Simulation summary

[r2SCAN+rVV10] ordered Ga0.4Al0.6Sb [C2], (100)-oriented surface, 4.9 Å film: ionisation energy = 4.67 eV
[DFT-PBEsol] TiS2 (titanium disulfide) [I-42d], (110)-oriented surface, 5.7 Å film: mean distance to the closest neighbouring atom = 2.273 Å, slab thickness between the outermost nuclei = 3.181 Å, shortest interatomic contact = 2.269 Å
[DFT (r2SCAN)] La2Mg17 [R-3m]: N(E) within ~0.4 eV of E_F = 0.421 states/eV per atom
[DFT-PBE] In3P2As [P3m1], neutral phosphorus-on-arsenic antisite, 24-atom cell, from the pure elements: E_f = -0.08 eV
[DFT-PBEsol] CaSnO3 (calcium stannate) [R-3], (0001)-oriented surface, 20.3 Å film: surface energy σ = 0.85 J m-2
[DFT (r2SCAN)] WSi2 (tungsten disilicide), (001) film, about 8 Å thick, with Ge for the outermost Si: electron work function = 4.63 eV
[DFT-PBEsol] Ag2BrI [R3m], Cl substituting for Br, 1 in 7: a-axis length = 4.448 Å, unit cell dimension c = 21.67 Å, ⟨d⟩ from the doped site to its 4 NNs = 2.593 Å, change in average atomic volume = -0.855 %
[DFT (LDA)] ordered Ge0.5Si0.5O2 [I-4], indium replacing silicon, under +2.25% of biaxial strain in the (001) plane, 1 in 4: total spin magnetic moment of the cell = 1 μ_B, maximum atom-resolved spin moment = 0.196 μ_B
[PET-OMat-S (machine-learned potential)] Cu2Sb-type manganese aluminum germanide [P4/nmm], (100)-oriented surface, 5.8 Å film: surface energy σ = 1.35 J m-2
[rSCAN] Ir4Pd2ZnCuB4 [P1] (remark: doubtful: it includes the strain energy of another functional's geometry): Ir2PdCuB2–Ir2PdZnB2 mixing energy (Cc endmembers as reference) = -2.871 meV per atom
[DFT-PBE] PbCdSSe [R3m], (11-20)-oriented surface, 8.3 Å film: mean distance to the closest neighbouring atom = 2.615 Å, slab thickness between the outermost nuclei = 7.217 Å, shortest interatomic contact = 2.525 Å
[rev-vdW-DF2] CoPt2NiSi4 [Pm], under +0.5% of biaxial strain in the (001) plane (on the ordered crystal's own axes): N(E) within ~0.4 eV of E_F = 0.275 states/eV per atom
[DFT-PBE] AgAuO [Cmme], neutral Au-on-Ag antisite, 24-atom cell, from the pure elements (remark: doubtful: it includes the strain energy of another functional's geometry): E_f = 0.46 eV
[DFT (r2SCAN)] ZnSnAs2 (zinc tin arsenide) [R3m], neutral zinc monovacancy, 28-atom cell: average outward movement of the atoms coordinating the defect site = -0.177 Å, largest atomic shift in the host crystal = 0.181 Å
[PET-MAD-S 1.6 (machine-learned potential)] TaVF [Cm], (010) surface, 7.6 Å film: surface energy σ = 1.87 J m-2
[DFT-PBEsol] marcasite-type ruthenium diphosphide, cobalt replacing ruthenium, 12.5% Co (remark: doubtful: the moment doesn't fit the electron count, so bands are partly filled on this k-mesh): total spin magnetic moment of the cell = 0.704 μ_B, maximum atom-resolved spin moment = 0.427 μ_B
[DFT (LDA)] GaAl4As4Sb [Cm], tellurium replacing arsenic (site 4 of 4), 1 in 12 (remark: doubtful): total spin magnetic moment of the cell = 0.000 μ_B, maximum atom-resolved spin moment = 0.000 μ_B
[PET-MAD-S 1.6+D3(BJ) (machine-learned potential)] GaSc2InN4 [P1] (remark: doubtful: it relaxed to a cell whose proportions differ from the given one's by over 8%): cell volume per atom = 13.3 Å³/atom
[PET-OMat-S (machine-learned potential)] CoCuAl4 [P4/mmm]: cell volume per atom = 15.7 Å³/atom
[r2SCAN+rVV10] SnGe2Si3N8 [Pm], bismuth replacing silicon (site 1 of 3), 1 in 6 (remark: doubtful): total spin magnetic moment of the cell = 0.500 μ_B, maximum atom-resolved spin moment = 0.098 μ_B
[DFT (r2SCAN)] ordered GaTe0.5Se0.5 [P3m1], sheet, 1 layer (remark: doubtful): electron affinity χ = 4.03 eV
[DFT-PBEsol] L12 NiPt3, manganese replacing nickel, 1 in 8: N(E) within ~0.4 eV of E_F = 1.396 states/eV per atom, spin polarisation in the vicinity of the Fermi level = -20.76 %, maximum atom-resolved spin moment = 3.506 μ_B
[DFT-PBE] HgMg3S3Se [P3m1], (11-20)-oriented surface, 8.3 Å film: ionisation energy = 6.07 eV
[SCAN] Rh3IrO8 [C2/m], neutral oxygen monovacancy (site 3 of 3), 24-atom cell: N(E) within ~0.4 eV of E_F = 0.563 states/eV per atom
[PBE+D3(BJ)] HfSnS2Se2 [Pm], sheet, 2 layers: cleavage energy E_cl = 0.36 J m-2
[DFT-PBE] alpha-CdSO4 [Pmn21], (100) surface, 9.9 Å film: surface energy σ = 0.31 J m-2
[DFT-PBE] MoGaSi [P3212], (0001)-oriented surface, 11.0 Å film: mean distance to the closest neighbouring atom = 2.573 Å, slab thickness between the outermost nuclei = 9.104 Å, shortest interatomic contact = 2.492 Å
[DFT (LDA)] NbTi3C4 [R-3m], neutral C vacancy (next to 3 Nb and 3 Ti), 32-atom cell: N(E) within ~0.4 eV of E_F = 0.258 states/eV per atom
[PBEsol+D3(BJ)] rutile germanium dioxide [P42/mnm], (110)-oriented surface, 9.4 Å film: ionisation energy = 7.61 eV
[WC] ordered Ta0.5Nb0.5 [Pm-3m]: N(E) within ~0.4 eV of E_F = 1.367 states/eV per atom
[PBE+D3(BJ)] ordered Ta0.75Nb0.25S2 [Pmm2] (remark: doubtful): N(E) within ~0.4 eV of E_F = 0.623 states/eV per atom
[DFT-PBEsol] CuMnSb [I-4m2], germanium replacing antimony, 1 in 8: N(E) within ~0.4 eV of E_F = 0.384 states/eV per atom, maximum atom-resolved spin moment = 3.809 μ_B